| crystal | space group | system | theory | remark | result |
|---|---|---|---|---|---|
| intermetallic ScAl | No. 221 | vacancy-assisted Ta migration, occupying the Al lattice site, associated with a missing Al atom | PBEsol on r²SCAN geometries | not checked against measurements | solute-vacancy binding energy (positive if they attract) -0.14 eV |
| Si–N bond-breaking reaction of Si(NHSiH3)F2-NHSiH3 (a cluster representing silicon nitride) with F⁻ and NH4⁺ in water | - | associative mechanism, 3 additional explicit waters, preformed etchant complex at 1 mol/L | ωB97M-V/SMD//B3LYP-D4 | this method missed its lab check | Gibbs energy of the reactant complex relative to the separated reactants (25 °C) 21.5 kJ/mol; Gibbs energy of the first transition state relative to the separated reactants (Si-F forms, 25 °C) 28.0 kJ/mol; Gibbs energy of the first intermediate relative to the separated reactants (adduct, 25 °C) -13.3 kJ/mol; Gibbs energy of the second transition state relative to the separated reactants (H transfer, 25 °C) 21.9 kJ/mol; Gibbs energy of the second intermediate relative to the separated reactants (adduct, 25 °C) 9.2 kJ/mol; Gibbs energy of the third transition state relative to the separated reactants (Si-O forms, 25 °C) 38.8 kJ/mol |
| baddeleyite-type hafnium oxide | - | Nb–Zr complex (NbHf–ZrHf), charge 0, spin 1/2, about C1 symmetry, nucleus: Nb with 7 O at 2.00 to 2.26 Å, part of the defect and with the most spin | r²SCAN on HSE06 geometries | not checked against measurements | quadrupole coupling eQVzz/h of ⁹³Nb 114 MHz |
| V_Ge center in the near-interface region of SiO2-on-Si0.75Ge0.25(110) with Si0.75Ge0.25 strained in plane to Si | - | Si0.75Ge0.25 side of interface 2, d = 6.5 Å, NN = 1 Ge + 3 Si | HISS | one site in one model; shallow levels aren't counted; includes a wider rearrangement of the stack | stable charge with the Fermi level at the VBM of Si0.75Ge0.25 0.00 e; stable charge with the Fermi level at the CBM of Si0.75Ge0.25 -2 e |
| amorphous oxide of In and Zn in the atomic ratio 1:2 | - | O atom (of a hydroxyl; neighbours Zn at 2.07 Å (which has 5 O), Zn at 2.13 Å (4 O), In at 2.36 Å (6 O); H at 0.968 Å; 0.97 Å from the defect) at interstitial H (charge +1; as a hydroxyl; nearest metals Zn at 2.5 Å, Zn at 2.5 Å, Zn at 2.7 Å, Zn at 2.7 Å and In at 2.8 Å) | r²SCAN with a full core hole | such values missed their lab check; a learned potential made the glass | shift of the onset of the O K-edge absorption (relative to the same atom without the defect) 1.70 eV; shift of the centroid of the O K-edge absorption (relative to the same atom without the defect) 1.03 eV |
| a single Zr adatom on Rh(110) | - | - | DFT (PBEsol) | the same calculation in r2SCAN+rVV10 missed its lab check on metal adatoms; the adatom is metastable, as it's lower once it enters or rearranges the surface | adsorption energy from the free atom (negative if bound) -8.727 eV |
| single cobalt adatom on Mo(110) whose surface layer is a quarter Ge | - | - | RPBE | the same calculation in r2SCAN+rVV10 missed its lab check on metal adatoms; the added element's arrangement is assumed | adsorption energy from the free atom (negative if bound) -3.451 eV |
| gas-phase dissociative ionization e⁻ + GaCl2(hfac) → GaCl(hfac)⁺ + Cl + 2 e⁻ | - | hfac: hexafluoroacetylacetonato | r²SCAN-D4//ωB97X-D3(BJ) | not checked against measurements | thermochemical threshold energy at 0 K 11.72 eV |
| monolayer of MoS2, then modified (S replaced by Cl: 2.9 per nm²) | - | recoil ejection of MoCl2 from the surface, kick along the outward normal to the group MoCl2 as a whole with ligands that it shared with its neighbours, which has 4 Mo-S and 4 Cl-Mo bonds to the surface and whose Mo lies 1.90 Å below the highest atom, 1.40 nm² cell at 0 K | r²SCAN molecular dynamics | not checked against measurements | outward kinetic energy left to the MoCl2 once it has escaped (estimated after a recoil of 13.12 eV) 0.59 eV; outward kinetic energy left to the MoCl2 once it has escaped (estimated after a recoil of 14.07 eV) 1.69 eV |
| sinoite (disilicon dinitride oxide) | - | P–P complex (PSi–PSi), charge -2, C1 symmetry, local vibrational mode: the highest of 2, mainly a stretch of N-P | r2SCAN meta-GGA | - | share of the mode's kinetic energy (on an N 1.53 Å from the defect's P) 0.74; share of the mode's kinetic energy (on the defect's P) 0.17; share of the mode's kinetic energy (on a nearby Si) 0.03 |
| hafnium silicate | No. 141 | Bi at the Hf position (BiHf), total magnetic moment 1 μB for q = 0 and 0 μB for q = -1 | DD-r²SCAN | such values missed their lab check | vertical emission energy if radiative (electron capture at charge 0) 4.81 eV; vertical photoionization energy (electron release from charge -1) 6.84 eV; vertical emission energy if radiative (hole capture at charge -1) 1.75 eV; vertical photoionization energy (hole release from charge 0) 3.77 eV |
| TiSi2 | Cmcm | free-standing 1.78 nm thick (001) film, 10 atomic layers, 300 K, current along [1-10] | r2SCAN meta-GGA | not checked against measurements | ballistic conductance per width (Fermi level shifted by -0.2 eV) 5.60 G₀/nm; ballistic conductance per width (Fermi level shifted by -0.1 eV) 4.28 G₀/nm; ballistic conductance per width (Fermi level shifted by +0.1 eV) 2.60 G₀/nm; ballistic conductance per width (Fermi level shifted by +0.2 eV) 3.20 G₀/nm |
| step in which adsorbed RuCl2(CO)3 and adsorbed AlH2 react to give adsorbed RuCl(CO)3 and adsorbed AlH2Cl on Al/Ru-terminated RuAl(110) | - | - | rev-vdW-DF2 | - | Ru-Cl distance in the transition state (breaking bond) 3.08 Å; Cl-Al distance in the transition state (forming bond) 3.22 Å; magnitude of the transition state's imaginary frequency (rigid slab) 59 cm-1; net Bader charge on the adsorbate in the transition state -1.55 e; zero-point correction to the forward barrier -0.02 eV |
| a-La2Si2O7 | - | one H2O molecule, lowest-energy interstitial site of one cell, centre 2 Å from the nearest pristine host atom, shortest contact with the host H···O 1.51 Å | PBE0-D3(BJ) on r²SCAN+rVV10 geometries | not checked against measurements; a learned potential made the glass; bonds of the glass change; for the intact gas, which may also react with the glass | solution energy (from the free gas, negative if bound) -1.01 eV |
| niobium nitride | No. 187 | vacancy-assisted Au migration, N sublattice, paired with V_N, rich limits at the elemental references or the onset of spontaneous vacancy formation, other compounds not considered | RPBE on r²SCAN geometries | the same calculation in r2SCAN missed its lab check; diffusion in real samples may be far faster | activation energy of diffusion with equilibrium vacancies (Nb-rich) 4.12 eV; activation energy of diffusion with equilibrium vacancies (N-rich) 6.03 eV |
| C | Fd-3m | Au on C's site, charge +2, spin 1/2, about C3v symmetry, nucleus: C with 3 C at 1.48 to 1.51 Å and 1 Au at 1.90 Å, 3.16 Å from the atom with the most spin, mean of 3 alike | DD-PBE0 on HSE06 geometries | - | isotropic ¹³C hyperfine coupling a 3.08 MHz; axial ¹³C hyperfine coupling b (A∥ = a + 2b) 5.23 MHz; net spin on the atom (in its Voronoi cell) 0.041 electrons |
| tetragonal lead titanate | - | Pd at the Pb position (PdPb) | DD-RSH-CAM | this charge state isn't settled | distance from the Pd atom to its nearest neighbour, O (charge 0) 1.98 Å; displacement of the Pd atom from the lattice site (charge 0) 1.37 Å; distance from the Pd atom to its nearest neighbour, O (charge -1) 2.14 Å; displacement of the Pd atom from the lattice site (charge -1) 1.28 Å; distance from the Pd atom to its nearest neighbour, O (charge -2) 2.17 Å; displacement of the Pd atom from the lattice site (charge -2) 1.42 Å |
| aluminum nitride | - | Ge–N complex (Ge_{Al}–N_{i}), charge -1, spin 1/2, about Cs symmetry, nucleus: Ge with 4 N at 1.79 to 2.03 Å, part of the defect and with the most spin | HSE06 hybrid DFT | this charge is never the stable one; the isotropic part lacks core polarization | principal ⁷³Ge hyperfine value (smallest in size) -387 MHz; principal ⁷³Ge hyperfine value (middle in size) -388 MHz; principal ⁷³Ge hyperfine value (largest in size) -429 MHz |
| c-indium oxide | - | interstitial N atom (N_{i}), charge +2, spin 1/2, about C1 symmetry, nucleus: In with 6 O at 2.09 to 2.27 Å, 2.6 Å from the atom with the most spin | r²SCAN on HSE06 geometries | - | quadrupole coupling eQVzz/h of ¹¹⁵In 278 MHz; net spin on the atom (in its Voronoi cell) 0.004 electrons |
| indium phosphide | - | In antisite on the P site (InP), charge +4, atom: In with 3 P at 2.87 to 2.88 Å and 6 In at 3.07 to 3.57 Å, part of the defect | r²SCAN ΔSCF | such values missed their lab check, which had only other elements; one k-point can split like atoms by about 0.3 eV | core-level In 3d binding-energy shift (relative to the perfect crystal) 1.64 eV; initial-state part of the In 3d shift (relative to the perfect crystal) 1.79 eV; final-state (screening) part of the In 3d shift (relative to the perfect crystal) -0.15 eV |
| a-InGaZnO4 | - | reaction Ga-O + NH3 → Ga-NH2 + H-O of one molecule with one Ga-O bond, mean value for 3 representative bonds | r²SCAN on r²SCAN+rVV10 geometries | the same calculation in r2SCAN+rVV10 missed its lab check on reaction energies; a learned potential made the glass; the search is unsure in glasses with a metal; at some sites the attacked bond doesn't fully break; at some sites it includes a lasting rearrangement of the glass | reaction energy (from the free gas and the empty glass, negative if favourable) 2.11 eV |
| HF- and H3O⁺-induced rupture of the Si-O linkage in the Si(CH2OH)(OH)2-OSiH3 cluster (a model of a low-k film or a silane monolayer) in aqueous solution | - | associative mechanism, 3 additional explicit waters, preformed etchant complex at 1 mol/L | r²SCAN-D4/SMD//B3LYP-D4 | this method missed its lab check | Gibbs energy of the reactant complex relative to the separated reactants (25 °C) 8.8 kJ/mol; Gibbs energy of the first transition state relative to the separated reactants (Si-F forms and H transfer, 25 °C) 40.1 kJ/mol; Gibbs energy of the first intermediate relative to the separated reactants (adduct, 25 °C) 35.3 kJ/mol; Gibbs energy of the second intermediate relative to the separated reactants (adduct, 25 °C) 24.9 kJ/mol; Gibbs energy of the product complex relative to the separated reactants (25 °C) 5.2 kJ/mol |
| splitting of adsorbed methylcyclopentadienyl (MeCp*) into cyclo[C(CH2)CHCHCHCH]* and H*, on Ir(100) | - | - | harmonic transition-state theory on rev-vdW-DF2 | this method missed its lab check on barriers | log10 of the forward rate constant in s⁻¹ (200 °C) 7.6; log10 of the forward rate constant in s⁻¹ (300 °C) 8.5; log10 of the forward rate constant in s⁻¹ (400 °C) 9.1; log10 of the backward rate constant in s⁻¹ (300 °C, per site at unit coverages) 4.1 |
| HfZrO4 | Pc | Si on Hf's site next to W on Hf's site, polar orthorhombic phase, Hf and Zr in alternate (001) planes, charge -1, spin 3/2, about C1 symmetry, nucleus: O with 1 Zr at 2.09 Å, 1 W at 2.13 Å and 1 Hf at 2.14 Å, 2.13 Å from the atom with the most spin | HSE06 hybrid DFT | - | principal ¹⁷O hyperfine value (smallest in size) -1.49 MHz; principal ¹⁷O hyperfine value (middle in size) 1.88 MHz; principal ¹⁷O hyperfine value (largest in size) 5.31 MHz; core-polarization part of the isotropic ¹⁷O hyperfine coupling 1.29 MHz |
| step CH3CCHCCH2* → CH2CCH* + CH3C* on the θ phase of CuAl2, (101) facet, Al/Cu-terminated | - | - | harmonic transition-state theory on rev-vdW-DF2 | this method missed its lab check on barriers; the surface itself rearranges; a much lower path may exist | log10 of the forward rate constant in s⁻¹ (200 °C) -5.2; log10 of the forward rate constant in s⁻¹ (300 °C) -2.1; log10 of the forward rate constant in s⁻¹ (400 °C) 0.2; log10 of the backward rate constant in s⁻¹ (300 °C, per site at unit coverages) 4.3 |
| low-cristobalite SiO2(101) (single-silanol coverage: 4.9 nm⁻²) | - | band of the O-H stretch of weakly hydrogen-bonded OH bonded to Si (the higher in wavenumber of 2 such; one mode per cell) at the reacting site after the step O-H* + BCl3 → O-BCl2* + HCl, simulation cell of 1.6 nm² | rev-vdW-DF2 | the product may have lower forms | mean length of the stretching bonds 0.976 Å |
| amorphous oxide of In and Ga in the atomic ratio 1:5 | - | O atom (bonded to 2 In and 1 Ga; 3.66 Å from the defect) at interstitial H (charge +1; as a hydroxyl; nearest metals Ga at 2.3 Å, Ga at 2.5 Å, In at 2.5 Å, Ga at 2.6 Å and Ga at 3.0 Å) | r2SCAN meta-GGA | not checked against measurements; a learned potential made the glass; without the cell's charged background, about 0.2 eV higher per unit of positive charge; with the core hole its sign may differ | initial-state O 1s binding-energy shift (relative to its element's mean in the defect-free film) -0.05 eV; initial-state O 1s binding-energy shift (relative to the same atom without the defect) -0.04 eV |
| N vacancy in the interfacial region of pseudomorphic Al0.5Ga0.5N on GaN(0001) | - | 6.0 Å inside Al0.5Ga0.5N, measured from interface 1 with the Ga-polar (0001) face of GaN, bonded to 2 Al and 2 Ga | HSE06 hybrid DFT | one site in one model; this method missed its lab check | effective correlation energy U (charge +2) -0.19 eV; effective correlation energy U (charge +1) 2.77 eV; effective correlation energy U (charge 0) 0.28 eV |
| post-reaction complex of the ligand exchange WF6 + In(CH3)3 → W(CH3)F5 + In(CH3)2F in the gas phase | - | total electron spin 0 | ωB97M-V//ωB97X-D3(BJ) | not checked against measurements | enthalpy at 298 K relative to the separated reactants -86.5 kJ/mol |
| amorphous oxide of Ga and Zn in the atomic ratio 5:1 | - | Ga atom (bonded to 4 O; 2.85 Å from the defect) at an O vacancy holding one H (charge +1; as H on metal; the missing O was bonded to 3 Ga; nearest metals Ga at 1.8 Å, Ga at 2.1 Å, Ga at 2.9 Å, Ga at 3.1 Å and Ga at 3.7 Å) | HSE06 on r²SCAN geometries | such values missed their lab check; a learned potential made the glass; includes a lasting rearrangement of the glass | quadrupole coupling C_Q of ⁷¹Ga -30.0 MHz |
| the reaction IrCl(CO)3* → IrCl(CO)2* + CO* on Si-terminated IrSi(011) (axes b < a < c) precovered with 7.6 CH3 per nm² | - | 1.57 nm² cell | harmonic transition-state theory on optB88-vdW//rev-vdW-DF2 | the same calculation in rev-vdW-DF2 missed its lab check on clean surfaces' barriers; the layer rearranges into a higher form than its reference, and a lower one may exist; any barrier to entering the layer is left out; may be too fast, as any rise to the separated fragments isn't counted | log10 of the reaction probability per collision from the gas (300 °C, if the layer doesn't block it) -11.0 |
| antiferroelectric lead zirconate | - | Re at the Pb position (RePb), 4h Wyckoff site, 8 O neighbours, mean distance 2.73 Å | r2SCAN meta-GGA | - | distance from the Re atom to its nearest neighbour, O (charge +5) 1.72 Å; displacement of the Re atom from the lattice site (charge +5) 0.55 Å; distance from the Re atom to its nearest neighbour, O (charge +4) 1.71 Å; displacement of the Re atom from the lattice site (charge +4) 0.54 Å; distance from the Re atom to its nearest neighbour, O (charge +3) 1.93 Å; displacement of the Re atom from the lattice site (charge +3) 0.79 Å |